Calculated properties

a shorted capacitor of wurtzite Al0.67Sc0.33N (0001) between Al(111) electrodes, 8 cation planes thick, ordered alloy with zigzag chains of the rarer cation, fcc Al strained to fit the film, abrupt single-domain model, with 1/3 N removed and 1/3 O added for each outermost cation at its top interface, polarized away from the top interface by TASK on r2SCAN+rVV10 geometries (remark: not checked against measurements; an electrode reconstructed in the reference capacitor) → shift of the top interface's electron barrier from the stoichiometric interface's -0.12 eV
a shorted capacitor of polar (Pca21) Hf0.5Zr0.5O2 (001) between Mo(110) electrodes, 8 cation planes thick, ordered alloy, bcc Mo strained to fit the film, abrupt single-domain model, polarization counted from cubic fluorite, with 1/2 F added for each outermost cation at its top interface, polarized toward the top interface by RPBE on r2SCAN+rVV10 geometries (remark: not checked against measurements) → shift of the top interface's electron barrier from the stoichiometric interface's 0.33 eV